Calculated properties

| Formula | Space group | Case | Functional | Remark | Result |
|---|---|---|---|---|---|
| added Sr atom in a-SiBCN (8% H) | - | Fermi level in the centre of the gap | PBEsol on r²SCAN geometries | not checked against measurements; the glass is a bond-switching model; no lower charge was tried; the guest binds to a flaw of the glass in some cells; this method may prefer other sites | most stable charge state 0.00 e |
| clean In2O3(111) surface of the bixbyite phase | - | ligand transfer O* + PCl3 → O-PCl2* + Cl*, which hands Cl to a top In atom (originally bonded to 5 O), cell area 1.78 nm² | transition-state theory on r²SCAN+rVV10 | not checked against measurements; a barrierless path may exist; the barrier may be largely the molecule's release from another site; the ligand ends on another atom | log10 of the rate of crossing the barrier in s⁻¹ (from the gas at 1 Torr, per free site, 150 °C) 1.7; log10 of the rate of crossing the barrier in s⁻¹ (from the gas at 1 Torr, per free site, 250 °C) 1.7; log10 of the rate of crossing the barrier in s⁻¹ (from the gas at 1 Torr, per free site, 350 °C) 1.7; log10 of the rate constant of crossing the barrier in s⁻¹ (from the adsorbed state, 150 °C) 3.7; log10 of the rate constant of crossing the barrier in s⁻¹ (from the adsorbed state, 250 °C) 5.5; log10 of the rate constant of crossing the barrier in s⁻¹ (from the adsorbed state, 350 °C) 6.7 |
| reactant complex for gas-phase oxidative addition of CH4 to Ru(CH2CHCH2)2 to give RuH(CH2CHCH2)2(CH3) | - | 2S+1 = 1 | PW6B95-D3(BJ)//ωB97X-D3(BJ) | not checked against measurements | enthalpy at 298 K relative to the separated reactants -26.7 kJ/mol |
| monoclinic hafnia | No. 14 | yttrium atom occupying a hafnium lattice site next to a silicon atom occupying a hafnium lattice site, charge-state-specific ground-state geometry | DFT-r2SCAN | not checked against measurements | relaxation volume (charge -1, Fermi level at the valence band top) 11.3 Å³; relaxation volume (charge -1, Fermi level at the conduction band bottom) 10.4 Å³; slope of the formation energy with tensile biaxial strain in the (001) plane (charge -1, Fermi level at the valence band top) -19 meV/%; slope of the formation energy with tensile strain under uniaxial stress along [100] (charge -1, Fermi level at the valence band top) -61 meV/% |
| SiF3N(CH3)2* dissociation to SiF2N(CH3)2* and F* on C54-phase TiSi2(131) with mixed Si/Ti termination (indexed with a < b < c) | - | - | RPBE//rev-vdW-DF2 | not checked against measurements | reaction energy (each species adsorbed separately) -1.33 eV |
| the aqueous oxidation of the Si-Si bond of SiH2(NH2)-SiH3 (a cluster model of silicon-rich nitride) by HO2⁻ | - | 3 further explicit waters, etchant at 1 mol/L, multistep oxidation | ωB97M-V/C-PCM//B3LYP-D4 | this method missed its lab check | Gibbs energy of the reactant complex relative to the separated reactants (25 °C) 22.1 kJ/mol; Gibbs energy of the first transition state relative to the separated reactants (Si-O forms, 25 °C) 25.4 kJ/mol; Gibbs energy of the first intermediate relative to the separated reactants (with the bond whole, 25 °C) 13.3 kJ/mol; Gibbs energy of the second transition state relative to the separated reactants (Si-O forms and Si-O breaks, 25 °C) 37.4 kJ/mol; Gibbs energy of the second intermediate relative to the separated reactants (adduct, 25 °C) 3.6 kJ/mol; Gibbs energy of the third transition state relative to the separated reactants (Si-O forms, Si-Si breaks and O-O breaks, 25 °C) 29.9 kJ/mol |
| alpha-aluminum oxide | No. 167 | interstitial copper next to a gallium atom occupying an aluminum lattice site, charge +2, spin 1/2, about C1 symmetry, nucleus: Cu with 6 O at 1.90 to 2.04 Å and 2 Al at 2.24 to 2.25 Å, part of the defect and with the most spin | DFT-HSE06 | transition-metal guests' couplings missed their lab check; much of the isotropic part may be the PAW potential's error; the orbital term is left out, and may be large | isotropic ⁶³Cu hyperfine coupling a -236 MHz |
| gaseous Cr(CO)4(NCMe) | - | name: (acetonitrile)tetracarbonylchromium | B2GP-PLYP-D3(BJ)//ωB97X-D3(BJ) | not checked against measurements; spin-contaminated | anion vertical detachment energy (the anion is rearranged) 1.42 eV |
| clean Si0.5Ge0.5(100)-p(2×2) with buckled dimers | - | surface Ge atom (bonded to 3 Si, and to Ga of the adsorbate; 0.3 Å below the adsorbate-free surface's top heavy atom) beside reacted GaMe3 (split into C2H6Ga (on Ge) and CH3 (on Si)), surface coverage 0.82 nm⁻² | PBEsol ΔSCF on r²SCAN+rVV10 geometries | its lab check passed, but had no case like this; one random arrangement of the alloy; a 3p hole stands in for the 3d one; other products may be lower | core-level Ge 3d5/2 binding energy (from the vacuum level of the adsorbate-free surface, calibrated to one measured line) 33.84 eV; core-level Ge 3d5/2 binding-energy shift (relative to the substrate's own line) -0.08 eV |
| third activated complex of the reaction in which H3PO4 splits the aluminum–phosphorus bond of AlCl2(H2O)-PH2 (a cluster mimicking AlP) in aqueous solution | - | 3 further explicit waters, etchant at 1 mol/L, a path on which the metal first binds the new group; at this point: H transfer | B3LYP-D4/C-PCM | - | Al-P distance (bond to the leaving group) 2.557 Å; magnitude of the imaginary frequency 578 cm-1 |
| cyclo[C(CH2CH3)(SiH2)CHCHCHCH]* decomposition to adsorbed ethylcyclopentadienyl and SiH2* over Co/Si-terminated CoSi2(110) | - | - | r²SCAN+rVV10//rev-vdW-DF2 | the same calculation in rev-vdW-DF2 missed its lab check | activation barrier from the adsorbed reactant 0.83 eV |
| hexagonal gallium(III) nitride | - | interstitial beryllium next to an iron atom occupying a gallium lattice site, charge +1, Cs symmetry, atom: the defect's Be, with 3 N, 1 Fe and 3 Ga as neighbours | DFT-r2SCAN | - | single-atom (Einstein) wavenumber (stiffest axis, with all other atoms held) 809 cm-1; single-atom (Einstein) wavenumber (middle axis, with all other atoms held) 608 cm-1; single-atom (Einstein) wavenumber (softest axis, with all other atoms held) 479 cm-1 |
| HfO2 on Si(001) | - | O atom (bonded to 1 Si at 1.64 Å and 1 Sb at 2.02 Å with an angle of 144°; bonded to the added Sb; 0.3 Å into the amorphous HfO2 from the interface) at a Si dangling bond (backed by two Si and one O) with Sb in place of the Si (charge 0; 0.1 Å into the Si from the interface) in a stack | r²SCAN ΔSCF on HSE06 geometries | atoms' shifts narrowly missed their lab check; one small model of the interface | core-level O 1s binding-energy shift (relative to the mean line inside the amorphous HfO2 without the defect) 0.26 eV |
| rutile-structured TiO2 with 2 yttrium substituted for titanium and 1 missing oxygen atom per 8 formula units | - | (101) epilayer commensurately strained on SnO2, most stable atomic arrangement identified, sp. gr. P1, crystallographic axes of ideal rutile | DFT (LDA) | not checked against measurements; the film keeps a shear from its dopants' order | lattice constant a 4.741 Å; lattice constant b 4.733 Å; lattice constant c 3.098 Å |
| gaseous AlH3(NEtMe2) | - | name: (ethyldimethylamine)trihydridoaluminium (DMEAA) | binary-encounter-Bethe (BEB) theory on G0W0 levels//ωB97X-D3(BJ) | not checked against measurements | electron energy at the peak of the ionization cross section 69 eV |
| the reaction HCHO* → HCO* + H* on Si-terminated Mo5Si3(110) | - | - | RPBE//rev-vdW-DF2 | - | activation barrier from the adsorbed reactant 0.76 eV; energy of the transition state relative to the gas-phase reactant -0.31 eV |
| hydroxylated α-cristobalite SiO2(101) (single silanols, 4.9 OH/nm²) | - | band of the symmetric C-H stretch of CH3 bonded to Al (4 modes per cell) at the reacting site after the step O-SiMe3* + Al2Me6 → O-Al2Me5* + SiMe4 (earlier: SiMe3(NMe2) binds at O-H and loses NMe2 as HNMe2), simulation cell of 1.6 nm² | rev-vdW-DF2 | the product may have lower forms | mean length of the stretching bonds 1.105 Å |
| Ni at the Σ7 (321)[-111] symmetric tilt grain boundary in fcc Cu | - | substituting on the most compressed Cu site, one solute atom per 0.96 nm² | DFT-r2SCAN | this method missed its lab check | segregation energy from a substitutional site in bulk Cu (negative if bound) 0.10 eV |
| iridium monosilicide (IrSi) | No. 62 | vacancy-assisted platinum migration, Ir-substitutional, in a pair with V_Ir, axes chosen so that c > a > b | RPBE on r²SCAN geometries | not checked against measurements; an upper bound; activation energies built on it missed their lab check | migration barrier (along [010]) 2.76 eV; upper bound on the migration barrier (in all three dimensions) 2.89 eV; top of the highest hop in which the guest moves (above the lowest guest-vacancy pair) 2.55 eV |
| bare GaAs (001) slab with a c(4×4)β surface reconstruction | - | neutral S atom on As's site, surface supercell of 1.28 nm² | RPBE//r²SCAN+rVV10 | r2SCAN+rVV10 missed its lab check; includes a rearrangement of the surface; may include the trapping of the dopant's carrier | segregation energy from the eighth atomic layer to the second atomic layer (a fourfold site next to two anions) (negative if favourable) -0.05 eV; segregation energy from the eighth atomic layer to the second atomic layer (a threefold site next to one anion) (negative if favourable) -0.51 eV |
| extra N atom at an interstitial site near the SiO2/Si3N4 interface | - | located 1.1 Å inside the amorphous SiO2 layer from interface 2, coordinated by 1 N + 1 Si at charge +1 and by 3 Si at charge -3 | DFT-r2SCAN | one site in one model; one charge is only metastable; the same calculation in HSE06 missed its lab check | transition level above valence band of amorphous Si3N4 (0/-1) -0.48 eV |
| ordered Hf0.5Zr0.5O2 | No. 7 | magnesium atom occupying a hafnium lattice site next to a carbon atom occupying an oxygen lattice site, polar orthorhombic phase, Hf and Zr in alternate (001) planes, charge -1, spin 1/2, on the O site with 2 Hf and 1 Zr at a mean 2.11 Å, about C1 symmetry, nucleus: O with 1 C at 1.40 Å, 1 Mg at 2.01 Å and 1 Zr at 2.14 Å, 1.4 Å from the atom with the most spin | DFT-HSE06 | - | principal ¹⁷O hyperfine value (smallest in size) 4.11 MHz; principal ¹⁷O hyperfine value (middle in size) 6.38 MHz; principal ¹⁷O hyperfine value (largest in size) -56.3 MHz; core-polarization part of the isotropic ¹⁷O hyperfine coupling 16.2 MHz |
| gaseous CF3OH | - | name: trifluoromethanol | binary-encounter-Bethe (BEB) theory on G0W0 levels//ωB97X-D3(BJ) | not checked against measurements | electron-impact ionization rate coefficient (Maxwellian electrons, kT = 2 eV) 1.4e-17 m³/s; electron-impact ionization rate coefficient (Maxwellian electrons, kT = 3 eV) 2.5e-16 m³/s; electron-impact ionization rate coefficient (Maxwellian electrons, kT = 5 eV) 3e-15 m³/s; electron-impact ionization rate coefficient (Maxwellian electrons, kT = 10 eV) 2.6e-14 m³/s |
| the aqueous cleavage of the Si-N bond of Si(NH2)F2-NHSiH3 (a cluster model of silicon nitride) by HF with HCl | - | 3 further explicit waters, etchant at 1 mol/L, its parts already together, associative path | ωB97M-V/SMD//B3LYP-D4 | this method missed its lab check | Gibbs energy of the fourth transition state relative to the separated reactants (Si-N breaks and H transfer, 25 °C) -53.5 kJ/mol; Gibbs energy of the product complex relative to the separated reactants (25 °C) -112.5 kJ/mol |